compound; space group; system; measured; functional; result
ZrCl3; C2/m; temperature: 600, bands: hse06, doping: 20; -; Boltzmann transport with scattering in proportion to the density of states (r2SCAN's bands fitted to HSE06's, with spin-orbit coupling); "Seebeck coefficient α with DOS-proportional scattering at an n-type carrier density of 10²⁰ cm⁻³ and 600 K -297 μV/K; thermopower at p = 10²⁰ cm⁻³ and T = 600 K with a scattering rate proportional to the density of states 282 μV/K"
NaNbO3; R3m; -; NaNbO3 (Pbcm): formation enthalpy -1315.9 kJ/mol (298 K); r²SCAN; enthalpy of formation -2.72 eV per atom
La2Ir3Ge; R-3m; -; -; PBE; theoretical band gap 0.00 eV
Cs2NaAlCl6; Fm-3m; -; -; r2SCAN+rVV10; enthalpy of formation -2.19 eV per atom